crystal, space group, system, method, result
orthorhombic ordered Zr₀.₅Ti₀.₅C, Pmmn, -, PBE, average DOS within approximately ±0.2 eV of the Fermi level 0.143 states/eV per atom
WTaTe4, P-6m2, -, r2SCAN, average DOS within approximately ±0.2 eV of the Fermi level 0.479 states/eV per atom
monoclinic CSi₇, Cm, -, PBE, average DOS within approximately ±0.2 eV of the Fermi level 0.097 states/eV per atom
rhombohedral TiCuAl₂, R3m, -, AM05, average DOS within approximately ±0.2 eV of the Fermi level 0.590 states/eV per atom
orthorhombic MnFePtNi, Pmmm, -1.5% uniaxial strain along [100], TPSS, average DOS within approximately ±0.2 eV of the Fermi level 1.009 states/eV per atom; spin polarisation in the vicinity of the Fermi level -52.72 %; largest atomic spin magnetic moment 3.406 Bohr magnetons
hexagonal SrIn₂, P6₃/mmc, -, revTPSS, average DOS within approximately ±0.2 eV of the Fermi level 0.173 states/eV per atom
hexagonal KC₈, P6/mmm, on the lattice of RbC8, PBEsol, average DOS within approximately ±0.2 eV of the Fermi level 0.252 states/eV per atom
orthorhombic NbOsO₄, Cmmm, +1% uniaxial strain along [100], PBE, average DOS within approximately ±0.2 eV of the Fermi level 0.484 states/eV per atom; E_strain 1.589 meV per atom; uniaxial stress (tension positive) 4.408 GPa
orthorhombic ordered Zr₀.₅Hf₀.₅Si₀.₅Ge₀.₅, Pmm2, on the lattice of ZrTiSiGe, r2SCAN, average DOS within approximately ±0.2 eV of the Fermi level 0.348 states/eV per atom
Ta4BC, I422, +4.5% shear strain between [001] and [100], r2SCAN, average DOS within approximately ±0.2 eV of the Fermi level 0.452 states/eV per atom; E_strain 13.60 meV per atom; σ_shear 7.412 GPa
monoclinic ordered TiSi₀.₇₅Ge₀.₂₅, P2/m, -, PBEsol, average DOS within approximately ±0.2 eV of the Fermi level 0.519 states/eV per atom
trigonal Ni₂PCl, P3m1, on the lattice of Mn2PCl, PBEsol, average DOS within approximately ±0.2 eV of the Fermi level 1.058 states/eV per atom; mean Fermi speed 1.249 10⁵ m/s; spin polarisation in the vicinity of the Fermi level -58.54 %; largest atomic spin magnetic moment 0.700 Bohr magnetons
rhombohedral Co₃PtNi₃, R3m, +1% uniaxial strain along [0001], PBEsol, average DOS within approximately ±0.2 eV of the Fermi level 1.270 states/eV per atom; spin polarisation in the vicinity of the Fermi level -73.10 %; largest atomic spin magnetic moment 1.701 Bohr magnetons; E_strain 1.195 meV per atom; uniaxial stress (tension positive) 3.562 GPa
Si2CGe, Pmn21, -, PBE+D3, average DOS within approximately ±0.2 eV of the Fermi level 0.129 states/eV per atom
monoclinic ordered Ta₀.₂₅Nb₀.₇₅As₀.₅P₀.₅, Cm, -1% biaxial strain in the (001) plane, revPBE, average DOS within approximately ±0.2 eV of the Fermi level 0.169 states/eV per atom
hexagonal TiNbN₂, P6̄m2, -, r2SCAN, average DOS within approximately ±0.2 eV of the Fermi level 0.451 states/eV per atom; mean Fermi speed 3.722 10⁵ m/s
rhombohedral Ge₂C₃, R3m, at 8 GPa, LDA, average DOS within approximately ±0.2 eV of the Fermi level 0.155 states/eV per atom
orthorhombic MgY₂NiCd, Cmmm, on the lattice of MgY2NiCu, PBEsol, average DOS within approximately ±0.2 eV of the Fermi level 0.891 states/eV per atom
AgGaSSe, P-6m2, -, PBE+D3, average DOS within approximately ±0.2 eV of the Fermi level 0.392 states/eV per atom
MoIr, R-3m, -, PBEsol, average DOS within approximately ±0.2 eV of the Fermi level 0.792 states/eV per atom; mean Fermi speed 6.365 10⁵ m/s
hexagonal La₂Ni₂I, P6̄m2, "-2.25% biaxial strain in the (11-20) plane, other dimensions held", PBE, average DOS within approximately ±0.2 eV of the Fermi level 0.941 states/eV per atom; E_strain 9.460 meV per atom; ⟨σ∥⟩ (tension positive) -2.757 GPa
CdI2-type TiTe₂, -, -, rev-vdW-DF2, average DOS within approximately ±0.2 eV of the Fermi level 0.486 states/eV per atom; mean Fermi speed 4.201 10⁵ m/s
Mg2SnPI3, P4/mmm, -, LDA, average DOS within approximately ±0.2 eV of the Fermi level 0.144 states/eV per atom
cubic NdVO₃, Pm3̄m, at 1.5 GPa, PBEsol, average DOS within approximately ±0.2 eV of the Fermi level 1.502 states/eV per atom; spin polarisation in the vicinity of the Fermi level 73.87 %; largest atomic spin magnetic moment 3.167 Bohr magnetons